When the tetragonal LaSb(1 1 0) surface (P4/mmm, no. 123) (17.5 Å slab) is calculated with GGA-PBEsol, the surface energy σ is 0.77 J/m2.
When the monoclinic Ti₂TaW₂Mo₄(1 0 0) surface (C2/m, no. 12) (12.7 Å slab) is calculated with r2SCAN+rVV10+SOC, the DOS near E_F (about ±0.2 eV) is 0.843 states/eV per atom.
We ran r²SCAN on nickel substituting for platinum (11-fold site) in tetragonal Pt₇ZnSi₂ (I4/mmm, no. 139) (1/21 substitution) and found that its length of lattice vector a is 3.948 Å, its length of lattice vector c is 19.33 Å, its avg. dopant–NN distance (2 neighbors) is 2.336 Å and its volume change per atom is -0.954 %.
When the AlB2-type MgB₂(101̄1) surface (P6/mmm, no. 191) (10.6 Å slab) is calculated with rMS-RPBEl (remark: doubtful: it includes the strain energy of another functional's geometry), the surface energy σ is 1.78 J/m2.